First-principles data

When Nb3C2Se2 in P63mc is calculated with r2SCAN+rVV10, the theoretical band gap is 0.00 eV.
When rhombohedral KNbO3 in R3m, no. 160 is calculated with r2SCAN meta-GGA, the theoretical band gap is 2.71 eV.
When trigonal Zr19Te36 in P-3m1, no. 164 is calculated with r2SCAN meta-GGA, the bulk modulus B0 is 34 GPa.
We ran r2SCAN+rVV10 on orthorhombic Ta4S9 in Pmma, no. 51 and found that its average surface energy γ_avg of the Wulff particle is 0.39 J m-2, its Wulff area fraction of the main facet family is 53 %, its flatness of the Wulff construction is 2.2, its elongation of the equilibrium crystal shape is 1.8, its equilibrium morphology sphericity is 0.74 and its energy of formation for a particle 5 nanometres in size is -1.027 eV per atom.
We ran r2SCAN+rVV10 on orthorhombic B2AsP in Cmmm, no. 65 and found that its enthalpy of formation is -0.15 eV per atom.
When orthorhombic NiIr2Sn3 in Cmmm, no. 65 is calculated with r2SCAN meta-GGA, the enthalpy of formation is -0.21 eV per atom.
When tetragonal Zn(NH2)2 in I-42d, no. 122 is calculated with HSE06 hybrid DFT, the theoretical band gap is 3.82 eV.
We ran r2SCAN+rVV10 on CrTi4O11 in P21/m and found that its D_calc is 3.87 g/cm³, its energy above the convex hull of competing phases is 48 meV/atom and its cohesive energy (E_coh) is 6.33 eV per atom.
We ran r2SCAN meta-GGA on tetragonal Mn3Al2Bi in P4/nmm, no. 129 and found that its atomic volume is 18.3 Å³/atom.
When Zr6Ge2Si in P-62m is calculated with r2SCAN meta-GGA, the bulk modulus B0 is 128 GPa.
We ran the study of doping limits (r2SCAN, against HSE06's band edges) on orthorhombic GeSi7 in Pmma, no. 51 and found that its n-type doping limit below the conduction band minimum is -1.28 eV and its p-type Fermi-level pinning energy above the valence-band maximum is -1.44 eV.
We ran r2SCAN+U+rVV10 on the (310) surface of MoF3 in Pm-3m (remark: the crystal distorts in a learned potential) and found that its semilocal electron affinity χ = E_vac − EC is 3.61 eV and its semilocal IP is 7.77 eV.
When trigonal KAl7Si2F30 in P-3, no. 147 is calculated with r2SCAN meta-GGA, the D_calc is 3.15 g/cm³, the energy above the convex hull of competing phases is 21 meV/atom and the cohesive energy (E_coh) is 5.25 eV per atom.
We ran r2SCAN meta-GGA on neutral V(Pd) in tetragonal PdSn2 in I41/acd, no. 142 and found that its change in total supercell magnetisation on introducing a vacancy is 0.00 Bohr magnetons.
We ran r2SCAN meta-GGA on Li2Ti2Ge2O9 in P-3c1 and found that its theoretical band gap is 2.84 eV.
We ran r2SCAN meta-GGA on trigonal Na2IrN in P3112, no. 151 and found that its atomic volume is 17.5 Å³/atom.
When the (2-1-13) surface of trigonal Ta9Nb7C12N6 in P-31m, no. 162 is calculated with r2SCAN meta-GGA, the surface energy γ is 1.61 J m-2.
When orthorhombic Pt2W3O12 in Cmm2, no. 35 is calculated with r2SCAN meta-GGA, the magnetic moment is 0.00 μ_B/atom.
We ran r2SCAN+rVV10 on HgZnSnGeP4 in I-4 and found that its D_calc is 5.43 g/cm³, its energy above the convex hull of competing phases is 26 meV/atom and its cohesive energy (E_coh) is 3.16 eV per atom.
When KVO2(SeO3) in P21 is calculated with derived from HSE06, and from the study of self-trapping (r2SCAN, with the carrier's self-interaction removed), with any spin-orbit correction, the theoretical energy gap, corrected for any spin-orbit coupling, minus the depth of the self-trapped hole (STH) state measured from the VBM is 2.39 eV.
We ran r2SCAN+U on the (110) surface of B-type Nd2O3 in C2/m and found that its surface energy γ is 1.09 J m-2.
When orthorhombic BaLaYSnOS in Cmcm, no. 63 is calculated with r2SCAN+rVV10 (remark: the magnetic order is undecided), the maximum local magnetic moment is 0.11 Bohr magnetons, the volume magnetization μ0M is 0.04 T and the absolute value of the spin polarization at EF is 5 %.
We ran DD-RSH-CAM on monoclinic Be15Al4O21 in Cm, no. 8 and found that its theoretical band gap is 10.94 eV.
We ran r2SCAN meta-GGA on triclinic Mg10V2O13 in P-1, no. 2 and found that its D_calc is 3.83 g/cm³, its energy above the convex hull of competing phases is 30 meV/atom and its cohesive energy (E_coh) is 5.42 eV per atom.
We ran r2SCAN meta-GGA on tetragonal NbCoGa5 in P4/mmm, no. 123 and found that its shear modulus μ is 55.6 GPa and its Young modulus is 147 GPa.
We ran r2SCAN+rVV10 on cubic La in P4132, no. 213 and found that its enthalpy of formation is 0.08 eV per atom.
When the (111) surface of monoclinic Sn9Sb6OSe2 in Cm, no. 8 is calculated with r2SCAN meta-GGA, the surface energy γ is 0.33 J m-2.
We ran r2SCAN meta-GGA on the (001) surface of Tb3Ni4P4 in Immm (no spin) and found that its work function φ is 2.53 eV.
When trigonal Na4BaSrO4 in P-3m1, no. 164 (element: O) is calculated with r2SCAN, initial state alone, the mean initial-state EB(O 1s) is 525.59 eV and the range of initial-state O 1s binding energies across sites is 0.01 eV.
We ran r2SCAN meta-GGA on tetragonal BaLaScOsSiO3 in P4/nmm, no. 129 and found that its enthalpy of formation is -2.46 eV per atom.
When Sr2LuNbO6 in P21/c is calculated with r2SCAN meta-GGA, the enthalpy of formation is -3.40 eV per atom.
When orthorhombic K2Ti2O5 in Pbam, no. 55 (element: O) is calculated with r2SCAN, with a core hole, the mean O 1s BE (with core hole) is 528.09 eV and the ΔEB of O 1s (max − min over sites) is 0.41 eV.